Simulation summary

We ran HSE06@PBE on ordered AlP0.5As0.5 (P3m1) (-2% axial strain in the [0001] direction) and found that its theoretical lowest direct bandgap is 2.546 eV.

We ran rev-vdW-DF2 on Zr2Mo2Se3Te5 (P3m1) and found that its ρ is 6.754 g cm⁻³, its average nearest-neighbor distance is 2.743 Å, its a-axis length is 3.608 Å, its cell parameter along the c axis is 27.25 Å and its average distance from the Zr site to its 6 nearest neighbors is 2.789 Å.

We ran r2SCAN on AlNbCSi (R3m) and found that its ΔH_f is -0.23 eV atom⁻¹.

We ran PBE+D3(BJ) on CuP2SbSe6 (P-31c) and found that its volume is 23.3 Å³ per atom.

We ran PBE on Mg2ZnO3 (P-6m2) (-1.2% axial strain in the [1-100] direction) and found that its volume is 11.5 Å³ per atom.

When ZrSi4Ge5 (I-4m2) is calculated with r²SCAN+SOC (remark: doubtful: it includes the strain energy of another functional's geometry), the ΔH_f is 0.13 eV atom⁻¹.

When TaW2 (Fmmm) (+2% axial strain in the [100] direction) is calculated with PBEsol, the volume is 16.4 Å³ per atom.

When Bi3SbTe6 (Pm) (under biaxial strain of +4.5% in the (001) plane, other dimensions fixed) is calculated with GFN1-xTB (tight binding), the E_strained − E_unstrained is 32.87 meV per atom and the average in-plane normal stress (+ tensile, − compressive) is 3.393 GPa.